Q: What does LDA give for Na9TaV2Te12 (space group P3m1) (remark: doubtful: it includes the strain energy of another functional's geometry)?
A: The energy of mixing ΔE_mix (reference states: Na3VTe4 and Na3TaTe4, both in space group I-43m) is 1.085 meV atom⁻¹.

Q: What does PET-MAD-S 1.6 (machine-learned potential) give for Na9Ta2VTe12 (space group P3m1) (remark: doubtful: the cell and its end members may not have kept one structure)?
A: The energy of mixing ΔE_mix (reference states: Na3VTe4 and Na3TaTe4, both in space group I-43m) is 0.442 meV atom⁻¹.